- aqueous conversion of [NbO(HPO4)(OH)2(H2O)]⁻ (octahedral, singlet, ligand bound by 2 phosphoryl O, protonated at phosphoryl O) to [NbO(H2PO4)(OH)3(H2O)]⁻ (octahedral, singlet, ligand bound by 1 phosphoryl O, protonated at phosphoryl O ×2), balanced by liquid water; ligand, in any protonation state: phosphate: ωB97M-V/SMD//B3LYP-D4 with 12 explicit outer waters and a learned potential's vibrations (remark: not checked against measurements; unsure by about 10 kJ/mol) standard Gibbs free energy change at 25 °C 1.0 kJ/mol
- aqueous conversion of [Cu(CH5N)(H2O)3]⁺ (seesaw, singlet, ligand bound by 1 amine N) to [Cu(CH5N)(H2O)2]⁺ (T-shaped, singlet, ligand bound by 1 amine N), balanced by liquid water; ligand, in any protonation state: methylamine: ωB97M-V/SMD//B3LYP-D4 with 12 explicit outer waters and a learned potential's vibrations (remark: not checked against measurements; unsure by about 10 kJ/mol) standard Gibbs free energy change at 25 °C 5.0 kJ/mol
- aqueous conversion of [Ti(C4H4O6)(OH)2(H2O)2] (distorted octahedral, singlet, ligand bound by 1 alcohol O and 1 carboxyl O, protonated at alcohol O and carboxyl O) to [Ti(C4H4O6)(OH)2(H2O)] (octahedral, singlet, ligand bound by 1 alcohol OH and 2 carboxyl O, protonated at alcohol O and coordinated alcohol O), balanced by liquid water; ligand, in any protonation state: L-tartrate: PBE0-D3(BJ)/SMD//B3LYP-D4 with no outer waters (remark: not checked against measurements) standard Gibbs free energy change at 25 °C 8.7 kJ/mol
- aqueous conversion of [Mn(HO2)2(H2O)4]⁺ (octahedral, quintet, ligand bound by 2 O, protonated at O ×2) to [Mn(HO2)2(H2O)3]⁺ (square pyramidal, quintet, ligand bound by 2 O, protonated at O ×2), balanced by liquid water; ligand, in any protonation state: peroxide: LC-ωPBE-D3(BJ)/SMD//B3LYP-D4 with no outer waters (remark: not checked against measurements) standard Gibbs free energy change at 25 °C 9.7 kJ/mol
- the aqueous conversion of [Sc(C2H6O7P2)(H2O)5]⁺ (capped trigonal prismatic, singlet, ligand bound by 2 phosphoryl O, protonated at alcohol O and phosphoryl O ×2) to [Sc(C2H6O7P2)(H2O)6]⁺ (square antiprismatic, singlet, ligand bound by 2 phosphoryl O, protonated at alcohol O and phosphoryl O ×2), balanced by liquid water; ligand, in any protonation state: 1-hydroxyethane-1,1-diphosphonate: ωB97M-V/SMD//B3LYP-D4 with no outer waters (remark: not checked against measurements) standard Gibbs free energy change at 25 °C 5.0 kJ/mol
- aqueous conversion of [MoOF(OH)4]²⁻ (distorted octahedral, doublet) to [MoO2F(OH)2]²⁻ (trigonal bipyramidal, doublet), stoichiometry completed with H₂O(l): r²SCAN-D4/SMD//B3LYP-D4 with no outer waters (remark: not checked against measurements) standard Gibbs free energy change at 25 °C -1.4 kJ/mol
- aqueous conversion of [Mn(NH3)4(H2O)2]²⁺ (octahedral, sextet) to [Mn(NH3)4(H2O)]²⁺ (trigonal bipyramidal, sextet), stoichiometry completed with H₂O(l): ωB97M-V/SMD//B3LYP-D4 with no outer waters (remark: not checked against measurements) standard Gibbs free energy change at 25 °C 4.2 kJ/mol
- aqueous conversion of [Ni(C2O4)(H2O)4] (octahedral, triplet, ligand bound by 2 carboxyl O) to [Ni(C2O4)(H2O)3] (square pyramidal, triplet, ligand bound by 2 carboxyl O), balanced by liquid water; ligand, in any protonation state: oxalate: ωB97M-V/SMD//B3LYP-D4 with no outer waters (remark: not checked against measurements) standard Gibbs free energy change at 25 °C 25.4 kJ/mol
- aqueous conversion of [Fe(C7H6N2)(OH)(H2O)4]²⁺ (octahedral, sextet, ligand bound by 1 ring N, protonated at ring N) to [Fe(C7H6N2)(OH)(H2O)3]²⁺ (trigonal bipyramidal, sextet, ligand bound by 1 ring N, protonated at ring N), balanced by liquid water; ligand, in any protonation state: benzimidazole: r²SCAN-D4/SMD//B3LYP-D4 with no outer waters (remark: not checked against measurements) standard Gibbs free energy change at 25 °C 18.9 kJ/mol
- aqueous conversion of [Pb(H2O)6]²⁺ (distorted pentagonal pyramidal, singlet) to [Pb(H2O)3]²⁺ (trigonal pyramidal, singlet), stoichiometry completed with H₂O(l): LC-ωPBE-D3(BJ)/SMD//B3LYP-D4 with no outer waters (remark: not checked against measurements) standard Gibbs free energy change at 25 °C -9.8 kJ/mol
- aqueous conversion of [TiOF4]²⁻ (square pyramidal, singlet) to [TiF4(OH)2]²⁻ (octahedral, singlet), stoichiometry completed with H₂O(l): ωB97M-V/SMD//B3LYP-D4 with 12 explicit outer waters and a learned potential's vibrations (remark: not checked against measurements; unsure by about 10 kJ/mol) standard Gibbs free energy change at 25 °C 19.0 kJ/mol
- the aqueous conversion of [Zr(NCS)(OH)3(H2O)2] (distorted octahedral, singlet, ligand bound by 1 N) to [Zr(NCS)(OH)3(H2O)3] (capped octahedral, singlet, ligand bound by 1 N), balanced by liquid water; ligand, in any protonation state: thiocyanate: r²SCAN-D4/SMD//B3LYP-D4 with no outer waters (remark: not checked against measurements) standard Gibbs free energy change at 25 °C 30.1 kJ/mol